Calculated properties

L12 Fe3Al, neutral iron vacancy (VFe), 32-atom host supercell, Fe-rich regime by SevenNet-l3i5 (machine-learned potential) -> formation enthalpy 1.71 eV
In2SeS in R3m, selenium-site tellurium (TeSe), 1/7 substitution by PBE+D3(BJ) -> substitution energy 0.56 eV
TiN in P-6m2, (11-20) facet, thickness t = 7.2 Å by PET-OMat-S (machine-learned potential) -> surface energy γ 2.15 J/m²
ZnMgSi2O6 in R3 by rigid-ion Morse (force field) -> Hill shear modulus 78.36 GPa, isotropic Young's modulus in the Voigt–Reuss–Hill (VRH) scheme 207.2 GPa, C11 369.2 GPa, C12 159.9 GPa, C13 82.17 GPa, C33 364.0 GPa
Hg3Sr2Ba in P-3m1 by DFT-LDA -> D(E) averaged from about 0.4 eV below to about 0.4 eV above EF 0.673 states/eV per atom
MnGe in P213, (001) facet, thickness t = 7.1 Å by GGA-PBE -> surface energy γ 1.29 J/m²
Laves phase Bi2Cs by r²SCAN (remark: doubtful) -> D(E) averaged from about 0.4 eV below to about 0.4 eV above EF 0.326 states/eV per atom
MgGaAlO4 in R3m, aluminum-site hafnium (HfAl), 1/4 substitution by PW91 -> calculated largest spacing between adjacent energy levels near the Fermi level 1.423 eV, calculated energy gap between occupied and unoccupied states 0.000 eV
AlIn4P4As in R3m, (11-20) facet, thickness t = 4.1 Å by GGA-PBE -> E_vac − E_VBM 5.60 eV
W2NbTaSe3S5 in Pm by rev-vdW-DF2 -> D(E) averaged from about 0.4 eV below to about 0.4 eV above EF 0.350 states/eV per atom
Al4CuRu in I422 by PET-OMAD-S (machine-learned potential) -> volume 15.1 Å³ per atom
HfSSe in P3m1, ultrathin sheet, 4L by HSE06@PBE -> conduction band minimum below the vacuum level 4.72 eV
BiNaTe2 in R3m, (11-20) facet, thickness t = 7.9 Å by DFT-LDA -> E_vac − E_VBM 5.09 eV
Hf2TaS5Se in Cm by GGA-PBE (remark: doubtful: it includes the strain energy of another functional's geometry) -> E_form -1.34 eV atom⁻¹
AlGa2P2As in P3m1, (11-20) facet, thickness t = 4.0 Å by HSE06@PBE -> conduction band minimum below the vacuum level 3.39 eV
HfZrO4 in I41/a, neutral Hf interstitial, 24-atom cell by GGA-PBEsol -> calculated largest spacing between adjacent energy levels near the Fermi level 2.456 eV, calculated energy gap between occupied and unoccupied states 0.594 eV
VNb2CN2 in Amm2 by GGA-PBEsol -> volume 10.1 Å³ per atom
AlNiAg in I4mm, nickel-site cobalt (CoNi), 1/9 substitution by r²SCAN (remark: doubtful: it includes the strain energy of another functional's geometry) -> substitution energy 0.54 eV
MnP-type NiGe, (001) facet, thickness t = 11.5 Å by revPBE -> D(E) averaged from about 0.2 eV below to about 0.2 eV above EF 0.458 states/eV per atom
Sn2Pb3S2Se3 in Cm, lead-site bismuth (BiPb) (site 1 of 3), 1/9 substitution by GGA-PBEsol -> lattice parameter along the a axis 7.253 Å, lattice constant b 4.139 Å, length of lattice vector c 17.72 Å, mean distance between the dopant and its 6 nearest neighbours 2.914 Å, relative change in mean atomic volume -0.303 %
La2Br5Cl in Pm by GGA-PBE (remark: doubtful: it includes the strain energy of another functional's geometry) -> E_form -2.17 eV atom⁻¹
AlGaO3, slab model of the (100) surface, roughly 12 angstroms thick, using the ordered phase's crystallographic axes by HSE06@PBE -> conduction band minimum below the vacuum level 3.18 eV
half-Heusler NiTiSi, (110) facet, thickness t = 7.9 Å by GGA-PBE -> conduction band minimum below the vacuum level 3.97 eV
Sb2SeTe2 in R3m by DFT-LDA (remark: doubtful: it includes the strain energy of another functional's geometry) -> E_form -0.15 eV atom⁻¹